Calculated properties

Compound	Symmetry	Functional	Result
Sm₃ReO₇	Amm2	r²SCAN	largest spin moment within a sphere without 4f moments 0.80 μB; mean spin splitting in the top 1 eV of filled states 0.008 eV; mean spin splitting in the bottom 1 eV of empty states 0.004 eV; best other order less best altermagnet -0.3 meV per magnetic atom
PrMn2O5	Pbam	r2SCAN+U	largest spin moment within a sphere without 4f moments 3.28 μB; best other order less best altermagnet -3.2 meV per magnetic atom
Ho₃ReO₇	C222₁	r²SCAN	largest spin moment within a sphere without 4f moments 0.83 μB; mean spin splitting in the top 1 eV of filled states 0.013 eV; mean spin splitting in the bottom 1 eV of empty states 0.004 eV; best other order less best altermagnet 1.9 meV per magnetic atom
Sm₃CoGaS₇	P6₃	r²SCAN	largest spin moment within a sphere without 4f moments 2.44 μB; best other order less best altermagnet -3.5 meV per magnetic atom
Tm-124 (Ba₂TmCu₄O₈)	-	r²SCAN	largest spin moment within a sphere without 4f moments 0.47 μB
NaNd₂RuO₆	P2₁/c	r²SCAN	largest spin moment within a sphere without 4f moments 1.59 μB; mean spin splitting in the top 1 eV of filled states 0.020 eV; mean spin splitting in the bottom 1 eV of empty states 0.011 eV; best other order less best altermagnet 0.5 meV per magnetic atom
Dy₂FeC₄	Ibam	r²SCAN	largest spin moment within a sphere without 4f moments 0.56 μB
Pr₃MoO₇	P2₁2₁2₁	r2SCAN+U	largest spin moment within a sphere without 4f moments 0.49 μB; mean spin splitting in the top 1 eV of filled states 0.002 eV; mean spin splitting in the bottom 1 eV of empty states 0.005 eV; best other order less best altermagnet 0.3 meV per magnetic atom